DFT results

We ran PBEsol on Co4Ni3Ir [P2/m] and found that its avg. NN distance at the Ir site (12 neighbors) is 2.521 Å.